Computed values

Li2Mo4O13 in P-1, #2; r2SCAN meta-GGA; mean Bader basin volume (Li): 3.1 Å³; mean Bader basin volume (Mo): 9.5 Å³; mean Bader basin volume (O): 15.4 Å³
FeCo5Zn2B2 in P4/mbm; r2SCAN meta-GGA; electrons per atom (filled shells, B 2p): 2.9; band centre from the Fermi level (filled shells, B 2p): -4.69 eV
MgFe2Rh3 in P4/mmm, #123; r2SCAN meta-GGA; interband ε2 (0.5 eV): 11; interband ε2 (0.75 eV): 17; interband ε2 (1 eV): 25; interband ε2 (1.25 eV): 29; interband ε2 (1.5 eV): 29; interband ε2 (2 eV): 33
BaAlSn3 in I4mm, #107; r2SCAN meta-GGA; permittivity at 633 nm (ε1): 2.2; permittivity at 633 nm (ε2): 22